Simulation summary

Within HSE06, S on the O site (S_O) in η-carbide-type Ti3Cu3O (1 in every 4 substituted) is found to have a substitutional energy of 2.80 eV. C on the N site (C_N) (site 2 of 2) in TaWN (#157) (1 in every 9 substituted) was studied in r2SCAN, where its substitutional energy equals 0.51 eV. Ga on the Si site (Ga_Si) (next to 5 Ni, 2 Pd and 2 Pt) in PtPd2Ni5Si4 (#6) (1 in every 8 substituted) was studied in PBEsol, where its substitutional energy equals 0.30 eV. N on the O site (N_O) in anti-ThCr2Si2-type La2BiO2 (1 in every 10 substituted) was studied in r2SCAN, where its substitutional energy equals 4.28 eV. P on the Te site (P_Te) (4-fold site) in Rh3Te8 (#148) (1 in every 24 substituted) was studied in r2SCAN, where its substitutional energy equals 0.25 eV. Y substituting for Ca in SrCaGe (P4/nmm) (1 in 8) was studied in rSCAN (remark: doubtful: it includes the strain energy of another functional's geometry), where its substitutional energy equals 0.14 eV. Within HSE06, B substituting for C (3-fold site) in Y2Cr2C3 (C2/m) (1 in 12) is found to have a substitutional energy of 0.17 eV. Within LDA, Sc substituting for Cd in CdAs2 (I4122) (1 in 8) (remark: doubtful: it includes the strain energy of another functional's geometry) is found to have a substitutional energy of -0.92 eV. Within PET-OMat-S (machine-learned potential), As substituting for S (site 4 of 4) in Cd4HgS4Se (P1) (1 in 12) is found to have a substitutional energy of 1.45 eV. Within LDA, Pb on the Mo site (Pb_Mo) in 2H-MoTe2 (1 in every 8 substituted) (remark: doubtful: it includes the strain energy of another functional's geometry) is found to have a substitutional energy of 3.53 eV. Within PET-OMat-S (machine-learned potential), Si on the Sb site (Si_Sb) (site 1 of 3) in In2Al2PSb3 (#6) (1 in every 12 substituted) is found to have a substitutional energy of 0.63 eV. Sb on the Bi site (Sb_Bi) in Cu3BiS4 (#31) (1 in every 4 substituted) was studied in HSE06 (remark: doubtful: it includes the strain energy of another functional's geometry), where its substitutional energy equals -0.72 eV. Within HSE06, Na on the Nb site (Na_Nb) in CuAu-type NbIr (1 in every 16 substituted) is found to have a substitutional energy of 3.20 eV. F on the O site (F_O) (1-fold site) in RbInMo2O8 (#164) (1 in every 24 substituted) was studied in PBEsol, where its substitutional energy equals 0.52 eV. Sc on the Ti site (Sc_Ti) (8-fold site) in Ti5Sb3 (#193) (1 in every 20 substituted) was studied in SevenNet-0 (machine-learned potential), where its substitutional energy equals -0.29 eV. Within HSE06+D3(BJ), Cl substituting for Se (site 1 of 5) in Hf2Pt3Se5Te5 (Cm) (1 in 10) (remark: doubtful: it includes the strain energy of another functional's geometry) is found to have a substitutional energy of 0.29 eV. Ni substituting for Fe in TaFe4Rh (F-43m) (1 in 16) was studied in HSE06 (remark: doubtful: it includes the strain energy of another functional's geometry), where its substitutional energy equals -0.46 eV. Within PET-MAD-S 1.6 (machine-learned potential), Zn substituting for V in B2 VRu (Pm-3m) (1 in 16) is found to have a substitutional energy of -0.67 eV. Within r2SCAN, Nb substituting for Sn in Cu3Sn (P63/mmc) (1 in 6) (remark: doubtful) is found to have a substitutional energy of 1.28 eV. Ag on the Rh site (Ag_Rh) in Ir4Rh (#12) (1 in every 6 substituted) was studied in r2SCAN, where its substitutional energy equals 1.59 eV. Within PBEsol, Sb substituting for Sn (7-fold site) in Co3Sn7 (Im-3m) (1 in 28) is found to have a substitutional energy of 0.26 eV. Within r2SCAN, Si on the Ge site (Si_Ge) in BaAuAl2Ge (#107) (1 in every 5 substituted) is found to have a substitutional energy of 0.28 eV. Within r2SCAN+SOC, Hf on the Y site (Hf_Y) in Y2ScAlN4 (#12) (1 in every 8 substituted) is found to have a substitutional energy of -0.67 eV. Within HSE06, Pb on the Bi site (Pb_Bi) in LaNiBi (#194) (1 in every 12 substituted) is found to have a substitutional energy of 0.83 eV. Within PBEsol, Cl substituting for Te (next to 3 In) in AgIn5Te8 (P-42m) (1 in 16) is found to have a substitutional energy of -0.22 eV. Within SevenNet-l3i5 (machine-learned potential), Au substituting for Ni (site 3 of 3) in CoPt2Ni (Cm) (1 in 12) is found to have a substitutional energy of 0.69 eV. Pb on the Ge site (Pb_Ge) (site 3 of 3) in ordered Ge0.75Si0.25 (#51) (1 in every 24 substituted) was studied in PBEsol, where its substitutional energy equals 1.10 eV. Within HSE06, Sb on the Te site (Sb_Te) in Cd2HgSeTe2 (#5) (1 in every 8 substituted) (remark: doubtful: it includes the strain energy of another functional's geometry) is found to have a substitutional energy of 1.50 eV. Within MACE-MPA-0+D3(BJ) (machine-learned potential), Si on the N site (Si_N) in InGaNAs (#26) (1 in every 8 substituted) is found to have a substitutional energy of 1.54 eV. Sb on the Sn site (Sb_Sn) in Y5Ga2Sn (#69) (1 in every 4 substituted) was studied in PBEsol (remark: doubtful: it relaxed to a cell whose proportions differ from the given one's by over 8%), where its substitutional energy equals -0.46 eV. Within MACE-MPA-0 (machine-learned potential), O substituting for N (next to 6 Ti) in Ti5Hf2C2N5 (P-1) (1 in 10) is found to have a substitutional energy of -1.66 eV. Within r2SCAN+D3(BJ)-ATM, Se on the F site (Se_F) in SrCuSF (#129) (1 in every 8 substituted) is found to have a substitutional energy of 7.39 eV.